Computed values

Fe₄MnPtPd₂ intermetallic (space group Pmmm, No. 47), superlattice with 1/1 periodicity
functional: SevenNet-0 (machine-learned potential)
volume: 13.0 Å³ per atom

NbTaSi₄ (niobium tantalum silicide) (space group F222, No. 22)
functional: r2SCAN
volume: 14.6 Å³ per atom

cubic perovskite BaGeO₃
functional: PBE
energy of formation: -2.00 eV per atom

WSTe, two-dimensional crystal
functional: LDA
remark: doubtful
ionization potential: 4.58 eV